Relaxed structures from a DFT study of the aqueous cleavage of the Si-O bond of Si(OSiH3)F2-OSiH3 (a cluster model of SiO2) by OH⁻; 6 further explicit waters

They can include metastable forms and fragments. Learned potentials proposed many of the starting structures.

The reactants' complex (2 F, 19 H, 9 O and 3 Si atoms, charge -1, singlet), relaxed in B3LYP-D4 in a continuum of water:
33
pbc="F F F"
F -0.212 -0.793 -1.104
Si 1.059 -1.586 -0.561
F 1.721 -2.15 -1.908
O 2.134 -0.604 0.092
Si 2.783 0.074 1.459
O 0.641 -2.861 0.301
Si 0.124 -3.539 1.722
O -2.933 -1.122 0.72
O -0.406 -0.42 1.735
O -1.786 1.015 -3.451
O 1.025 2.809 -0.924
O -2.747 1.217 -0.834
O -0.785 1.913 0.67
O 0.985 1.49 -3.275
H 2.151 1.382 1.723
H 4.225 0.264 1.184
H 2.608 -0.838 2.61
H 0.819 -2.918 2.869
H -1.34 -3.393 1.849
H 0.477 -4.975 1.643
H -2.999 -0.337 0.133
H -0.31 -0.33 2.693
H -0.536 0.53 1.379
H -2.114 1.096 -2.526
H -0.815 1.15 -3.388
H 0.325 2.459 -0.258
H 1.865 2.821 -0.442
H -2.061 -0.992 1.156
H -1.987 1.555 -0.223
H -1.04 2.593 1.309
H -3.459 1.868 -0.753
H 1.062 1.931 -2.386
H 1.525 0.689 -3.211

The products' complex (2 F, 19 H, 9 O and 3 Si atoms, charge -1, singlet), relaxed in B3LYP-D4 in a continuum of water:
33
pbc="F F F"
F -3.106 -0.727 0.667
Si -1.732 -0.551 -0.368
F -0.359 -0.3 -1.38
O -2.688 -0.735 -1.722
Si -4.299 -0.978 -1.944
O 0.68 2.483 0.102
Si 0.857 3.376 -1.281
O -0.503 -1.45 3.076
O -1.473 0.997 0.254
O 2.227 -1.204 2.439
O -1.047 -1.883 0.356
O 2.377 -0.39 -1.484
O 2.803 1.006 0.937
O 1.605 -2.606 0.086
H -4.757 -2.25 -1.332
H -5.106 0.142 -1.399
H -4.526 -1.052 -3.409
H 0.782 2.522 -2.493
H 2.19 4.015 -1.198
H -0.194 4.422 -1.374
H -0.806 -1.636 2.161
H 2.673 0.121 -0.701
H -2.099 1.254 0.947
H 2.963 -1.421 3.031
H 2.48 -0.362 1.985
H -0.116 -2.112 0.118
H 1.982 -1.954 -0.546
H 0.464 -1.332 2.968
H 1.41 -0.241 -1.509
H 2.04 1.6 0.722
H -0.136 1.901 0.173
H 1.869 -2.246 0.962
H 3.542 1.593 1.157

An intermediate (2 F, 19 H, 9 O and 3 Si atoms, charge -1, singlet), relaxed in B3LYP-D4 in a continuum of water:
33
pbc="F F F"
F 0.276 2.39 0.607
Si 0.373 0.774 1.123
F 0.451 -0.916 1.66
O 0.649 1.256 2.691
Si 0.866 0.462 4.115
O -1.211 0.515 0.633
Si -2.228 -0.781 0.764
O -0.478 -1.131 -3.032
O 1.609 -1.829 -1.443
O -0.3 1.633 -3.095
O 2.11 2.184 -1.962
O 0.888 -3.441 0.76
O 1.631 0.438 0.087
O -2.138 2.456 -1.165
H 1.054 1.5 5.158
H -0.316 -0.359 4.474
H 2.073 -0.402 4.089
H -1.747 -1.937 -0.028
H -2.42 -1.185 2.177
H -3.53 -0.336 0.21
H -1.292 -1.435 -2.602
H 0.257 -1.44 -2.438
H 1.368 -2.535 -0.806
H -0.974 1.956 -2.453
H -0.389 0.649 -3.075
H 1.25 1.999 -2.428
H 2.796 1.835 -2.55
H 0.021 -3.864 0.664
H 0.695 -2.567 1.16
H 1.654 -1.019 -0.878
H 1.845 1.143 -0.572
H -3.028 2.139 -1.38
H -1.815 1.846 -0.464

An intermediate (2 F, 19 H, 9 O and 3 Si atoms, charge -1, singlet), relaxed in B3LYP-D4 in a continuum of water:
33
pbc="F F F"
F 2.952 2.134 0.82
Si 2.012 0.802 0.711
F 3.213 -0.107 1.525
O 0.914 0.562 1.916
Si 0.853 -0.291 3.324
O 2.129 -0.128 -0.642
Si 2.868 -1.534 -1.078
O -1.47 2.468 1.007
O 0.767 1.827 -0.173
O -3.604 -0.029 -1.636
O -0.844 -1.876 0.215
O -1.246 -0.969 -2.186
O -0.035 1.227 -2.516
O -2.674 0.072 0.968
H 1.122 -1.73 3.093
H -0.518 -0.131 3.863
H 1.827 0.24 4.308
H 4.339 -1.356 -1.154
H 2.554 -2.624 -0.124
H 2.354 -1.894 -2.419
H -1.338 2.736 1.929
H 0.483 1.559 -1.129
H -0.069 2.093 0.332
H -3.669 0.84 -2.058
H -2.7 -0.403 -1.927
H -1.245 -2.754 0.282
H -0.972 -1.598 -0.757
H -1.929 1.582 1.052
H -1.182 -1.582 -2.931
H -0.505 0.297 -2.433
H 0.719 1.092 -3.109
H -1.989 -0.629 0.841
H -3.118 0.101 0.085

An intermediate (2 F, 19 H, 9 O and 3 Si atoms, charge -1, singlet), relaxed in B3LYP-D4 in a continuum of water:
33
pbc="F F F"
F -1.325 -2.219 0.827
Si -0.53 -0.761 0.391
F -0.324 -1.379 -1.175
O -1.053 -0.018 1.869
Si -1.513 -0.57 3.325
O 0.16 0.761 -0.118
Si 0.021 2.222 0.61
O 2.33 0.044 2.887
O -2.284 -0.181 -0.345
O 0.13 0.375 -4.074
O 1.01 -1.362 0.969
O 1.979 0.643 -2.114
O 3.044 -1.602 -0.823
O -2.107 1.041 -2.664
H -0.633 -1.657 3.831
H -1.451 0.559 4.292
H -2.911 -1.083 3.32
H 0.705 3.195 -0.284
H -1.388 2.665 0.76
H 0.69 2.304 1.934
H 1.906 0.915 2.919
H 0.863 0.412 -3.402
H -2.738 0.43 0.257
H -1.309 0.775 -3.193
H 0.09 -0.553 -4.351
H 0.922 -2.248 1.35
H -2.866 0.876 -3.244
H 1.83 -0.443 2.183
H 1.302 0.727 -1.394
H 2.291 -1.542 -0.177
H 2.472 -0.161 -1.838
H -2.225 0.278 -1.241
H 2.91 -2.443 -1.284

An intermediate (2 F, 19 H, 9 O and 3 Si atoms, charge -1, singlet), relaxed in B3LYP-D4 in a continuum of water:
33
pbc="F F F"
F -1.394 -2.356 0.676
Si -0.69 -0.821 0.282
F -0.298 -1.375 -1.289
O -1.123 -0.159 1.852
Si -1.533 -0.801 3.28
O 0.157 0.747 -0.067
Si -0.091 2.151 0.756
O 2.23 -0.148 2.805
O -2.213 -0.236 -0.415
O 0.337 0.481 -3.929
O 0.889 -1.455 0.88
O 1.86 0.678 -1.855
O 2.871 -1.484 -0.88
O -1.95 1.123 -2.66
H -0.637 -1.914 3.701
H -1.453 0.261 4.32
H -2.928 -1.328 3.291
H 0.593 3.206 -0.042
H -1.522 2.523 0.859
H 0.518 2.173 2.11
H 1.788 0.705 2.928
H 1.337 0.571 -2.724
H -2.729 0.243 0.246
H -0.541 0.717 -3.514
H 0.506 1.171 -4.589
H 0.774 -2.357 1.209
H -2.756 0.95 -3.167
H 1.696 -0.604 2.098
H 1.116 0.742 -1.086
H 2.119 -1.541 -0.213
H 2.337 -0.195 -1.632
H -2.059 0.607 -1.801
H 2.789 -2.277 -1.431

An intermediate (2 F, 19 H, 9 O and 3 Si atoms, charge -1, singlet), relaxed in B3LYP-D4 in a continuum of water:
33
pbc="F F F"
F -0.88 0.079 2.19
Si -0.514 -0.332 0.555
F -1.114 -1.912 0.776
O -0.061 -0.865 -1.271
Si 1.242 -1.879 -1.617
O 0.139 1.261 0.232
Si -0.007 2.621 1.135
O -2.654 2.004 -1.861
O 1.072 -0.964 0.951
O 1.519 -3.011 2.594
O -2.068 0.182 -0.035
O 1.555 1.912 -2.03
O -0.434 -1.772 4.205
O -0.652 0.731 -3.202
H 1.098 -2.158 -3.068
H 1.125 -3.141 -0.866
H 2.549 -1.222 -1.405
H -1.418 2.938 1.471
H 0.772 2.544 2.399
H 0.54 3.744 0.331
H -2.408 2.882 -1.534
H 1.12 1.615 -1.192
H 1.741 -0.269 1.007
H 1.201 -3.812 2.152
H 1.358 -2.273 1.94
H -2.712 -0.538 -0.046
H 0.159 1.258 -3.017
H -2.445 1.371 -1.114
H 2.37 1.393 -2.091
H 0.246 -2.311 3.744
H -0.391 -0.268 -2.037
H -1.392 1.28 -2.837
H -0.655 -1.089 3.541

An intermediate (2 F, 19 H, 9 O and 3 Si atoms, charge -1, singlet), relaxed in B3LYP-D4 in a continuum of water:
33
pbc="F F F"
F -1.433 -2.435 0.66
Si -0.726 -0.934 0.262
F -0.282 -1.433 -1.299
O -1.14 -0.179 1.78
Si -1.512 -0.687 3.275
O 0.165 0.723 -0.086
Si -0.122 2.121 0.802
O 2.275 -0.224 2.774
O -2.199 -0.308 -0.468
O 0.29 0.484 -4.015
O 0.849 -1.504 0.876
O 1.934 0.788 -1.874
O 2.942 -1.507 -0.817
O -1.946 1.19 -2.639
H -0.633 -1.794 3.742
H -1.36 0.453 4.217
H -2.919 -1.166 3.364
H 0.578 3.176 0.026
H -1.561 2.44 0.853
H 0.473 2.073 2.153
H 1.817 0.604 2.979
H 1.431 0.643 -2.716
H -2.756 0.126 0.191
H -0.555 0.746 -3.562
H 0.419 1.141 -4.715
H 0.772 -2.413 1.197
H -2.767 1.072 -3.137
H 1.711 -0.658 2.08
H 0.885 0.758 -0.845
H 2.155 -1.554 -0.205
H 2.391 -0.065 -1.661
H -2.052 0.621 -1.818
H 2.877 -2.298 -1.373
